{"formula": "ZnBeSi2P4 (211) surface", "sg": "I-4", "xc": "DFT-r2SCAN", "surface energy γ [J/m²]": 1.15}
{"formula": "Cd4Se3S", "sg": "Pmn21", "xc": "derived from G₀W₀@HSE06", "G0W0 correction to the HSE06 band gap [eV]": 0.49}
{"formula": "quaternary Heusler MnFeCoGa", "sg": "F-43m", "xc": "the RPA on formation and cohesion (on r²SCAN's orbitals)", "remark": "from α-Mn and ferromagnetic hcp Co", "formation energy in the random phase approximation [eV/atom]": -0.089}
{"formula": "V3Si2O8 (011) surface", "sg": "Cmce", "xc": "DFT-r2SCAN", "surface energy γ [J/m²]": 1.74}
{"formula": "Ti5Fe11O24", "sg": "P1", "xc": "r²SCAN+U", "mass per unit volume [g/cc]": 4.93, "energy relative to competing phases [meV per atom]": 18}
{"formula": "SiSe2 (silicon diselenide)", "sg": "Ibam", "xc": "diffusion Monte Carlo on cohesion (with LDA's fixed nodes)", "diffusion Monte Carlo cohesive energy [eV/atom]": 3.78, "experiment": "SiSe2 (phase not stated): cohesive energy = 3.61 eV per atom (heats of formation)"}
{"formula": "Cs2SiF6 (cesium hexafluorosilicate)", "sg": "Fm-3m", "xc": "DFT-r2SCAN", "bulk modulus K [GPa]": 20}
{"formula": "Ni2Sc2Si3", "sg": "Cmcm", "xc": "the RPA on the bulk modulus (on r²SCAN's orbitals)", "RPA bulk modulus [GPa]": 137}